At the diffusion Monte Carlo on cohesion (with LDA's fixed nodes) level, Al$_{2}$GeTe [I$\bar{4}$2d, No. 122] shows a cohesive energy by diffusion Monte Carlo of 3.58 eV per atom.
At the PBEsol+DMFT at 600 K with a fixed double counting, paramagnetic level, Co$_{3}$Al$_{2}$Sn$_{2}$ [Immm, No. 71] shows a paramagnet's gap by DMFT of 0.0 eV, a mass enhancement by DMFT of 1.56, an electronic heat capacity coefficient γ by DMFT, per formula unit of 19.9 mJ/(mol K²), an instantaneous local moment by DMFT of 1.351 μB and a lasting local moment by DMFT of 0.28 μB.
According to derived from diffusion Monte Carlo on cohesion (with LDA's fixed nodes) and from the RPA on formation and cohesion (on r²SCAN's orbitals), trigonal Se has a shortfall of the RPA's cohesive energy of 0.06 eV per atom.
According to r2SCAN meta-GGA, Ba$_{2}$CdRuO$_{6}$ [C2/m, No. 12] has an energy of formation of -1.99 eV per atom.
At the r²SCAN+rVV10 level, Ag$_{2}$GeS$_{3}$ [Cmc2$_{1}$, No. 36] shows a bulk modulus of 58 GPa.
According to r2SCAN meta-GGA, Fe$_{7}$Co$_{2}$ [P$\bar{3}$m1, No. 164] has a largest atomic moment of 2.88 μB, a magnetisation of 2.50 T, a size of the spin polarisation at Fermi level of 22 % and a lead of parallel spins over the best other order of 149 meV per magnetic atom.
According to a search for other structures (r²SCAN, from learned potentials' guesses), CaTiAs$_{2}$ [R$\bar{3}$m, No. 166] has a height above the crystal of the lowest other structure that a search finds of 12 meV per atom.
According to r2SCAN meta-GGA, the (001) surface of HfMoSi [Pnma, No. 62] has a surface energy of 2.59 J/m².
At the r²SCAN+U level, CuMn$_{2}$F$_{9}$ [P$\bar{3}$m1, No. 164] shows an energy of formation of -2.41 eV per atom.
At the PBEsol with spin-orbit coupling in second variation level, Fe$_{3}$Ni$_{4}$Al [I4/mmm, No. 139] shows an orbital moment of the most magnetic atom in PBEsol of 0.048 μB.
At the diffusion Monte Carlo on cohesion (with LDA's fixed nodes) level, CaY$_{2}$BeO$_{5}$ [Pna2$_{1}$, No. 33] shows a cohesive energy by diffusion Monte Carlo of 6.59 eV per atom.
At the r²SCAN-L level, LiMgAlH$_{6}$ [P321, No. 150] (element: Al) shows a change of ²⁷Al's mean shielding with volume of 0.58 ppm per % and a largest span of ²⁷Al's shielding of 19 ppm.